Calculated properties

Task: estimate the LAK result for a 2D form of Sn3PtS8 [#166] (2-layer-thick film).
Answer: calculated bandgap energy 1.8 eV

Task: estimate the SCAN result for V_{Bi}^{×} in Bi2Pd [#225] (24-atom supercell, Pd-rich conditions) (remark: doubtful: it includes the strain energy of another functional's geometry).
Answer: energy of formation 0.8 eV

Task: estimate the LDA+U result for ScNiF5 [C2/c] (remark: not the ground state).
Answer: largest atomic spin magnetic moment 1.790 μ_B

Q: What does DFT-r2SCAN give for ordered Sn0.5Ge0.5Te2 [#82] (remark: doubtful: it relaxed to a cell whose proportions differ from the given one's by over 8%)?
A: The harmonic average of the effective mass of holes over crystal directions is 0.355 m_e.

Q: What does DFT (LDA) give for RbAuSeS2(100) surface [#15] (12.1 Å thick) (remark: doubtful: it includes the strain energy of another functional's geometry)?
A: The specific surface energy is 0.3 J m-2.

Task: estimate the DFT-HSE06 result for Te_{Se} in Y5SnSe4 [#87] (sublattice concentration 1/12).
Answer: D(E) averaged from about 0.4 eV below to about 0.4 eV above E_F 0.359 states/eV per atom

Task: estimate the DFT-HSE06 result for Sb3As5Te6 [#6].
Answer: ΔH_f 0.0 eV atom⁻¹

Task: estimate the DFT (LDA) result for BaPdAg2(10-10) surface [#166] (8.0 Å thick).
Answer: D(E) averaged from about 0.2 eV below to about 0.2 eV above E_F 0.345 states/eV per atom